Computed values

Compound & System & Method & Remark & Result \\
\hline
wurtzite GaN alloyed with Zn and Ti at 8.33% and 8.33% of the cation sites, respectively & (0001) film under 0% biaxial strain, one quasirandom Ga40Zn4Ti4N48 supercell, lowest of the unconstrained polarization-reversal paths found, 48 f.u. reversed & r2SCAN+rVV10 & - & volume per cation site (at the transition state) 23.26 Å³; c/a ratio (at the transition state) 1.646; computed band gap (at the transition state) 1.94 eV \\
NH2NH adsorbed on Ir(111) with a precoverage of 2.9 PF3 nm⁻² & A = 1.03 nm² & RPBE//rev-vdW-DF2 & the same calculation in rev-vdW-DF2 missed its lab check on clean surfaces & formation energy (against NH3(g) and H2(g)) 1.51 eV; change in adsorption energy from the clean surface (positive if weaker) 0.10 eV \\
monoclinic HfO2 & phosphorus interstitial (P_i), +3 charge state, excluding phonon scattering by free carriers, isotropic average & PBEsol (partly with r2SCAN force constants) + T-matrix and Boltzmann transport & the same calculation in r2SCAN missed its lab check on dopants that give free carriers; the defect's scattering is probably a little low; the host's anharmonic force constants fit less well than usual & lattice thermal conductivity at 300 K (1e17 defects/cm³) 13.1 W/(m K); lattice thermal conductivity at 300 K (1e18 defects/cm³) 13.1 W/(m K); lattice thermal conductivity at 300 K (1e19 defects/cm³) 12.6 W/(m K); lattice thermal conductivity at 300 K (1e20 defects/cm³) 9.77 W/(m K); lattice thermal conductivity at 300 K (1e21 defects/cm³) 4.90 W/(m K) \\
In at a Σ = 13 (510)[001] symmetric tilt GB in face-centred cubic Cu & Γ = 1/0.98 atoms/nm² & RPBE & only its sign in r2SCAN was checked against measurements & Rice-Wang change in the work of separation per solute atom (negative if embrittling) (solute left where the cleavage finds it) 0.01 eV \\
rutile TiO2 with 1 Mg for Ti and 1 O vacancy in 8 formula units & lowest arrangement found, (110) film clamped to the lattice of SnO2, space group P1 & DFT-PBEsol & not checked against measurements; for one orientation of the dopants; the film keeps a shear from its dopants' order & strain imposed on the film's plane through the basal lattice constant (positive if tensile) 3.46 %; strain imposed on the film's plane through lattice constant c (positive if tensile) 8.01 % \\
In2O3 in the amorphous phase & O atom (of a hydroxyl; neighbours In at 2.17 Å (which has 6 O), In at 2.21 Å (5 O), In at 2.38 Å (6 O); H at 0.971 Å; 0.97 Å from the defect) at interstitial H (charge +1; as a hydroxyl; nearest metals In at 2.7 Å, In at 2.7 Å, In at 2.7 Å, In at 3.2 Å and In at 3.8 Å), spectral broadening 1 eV, measured ZnO peak used as the energy calibration standard & r2SCAN with half a core hole & such values missed their lab check; a learned potential made the glass; the structure isn't a minimum in HSE06 & onset of the O K-edge absorption (where the cross-section reaches 0.25 Mb) 533.73 eV; centroid of the O K-edge absorption (over 528 to 548 eV) 540.02 eV; peak energy of the O K-edge absorption (1st of 3 peaks) 536.3 eV; peak energy of the O K-edge absorption (2nd of 3 peaks) 539.5 eV; peak energy of the O K-edge absorption (3rd of 3 peaks) 544.5 eV \\
B4 ZnO & vacancy-nitrogen pair (VZn–NO), total magnetic moment 2 μB for q = +1 and 1 μB for q = 0, metastable configuration at q = +1 & HISS & one charge is never the lowest (negative U); such values missed their lab check & vertical photoionization energy (electron release from charge 0) 2.53 eV; vertical emission energy if radiative (hole capture at charge 0) 0.93 eV \\
normal C–C bond with one extra S close to the SiO2/4H-SiC interface on the polar faces (model 4) & 1.1 Å deep in 4H-SiC, interface 1, Si-face (0001) 4H-SiC/SiO2 & DFT-r2SCAN & one site in one model; shallow levels aren't counted; the defect moves or rebonds away from this site & stable charge across the gap of 4H-SiC 0.00 e \\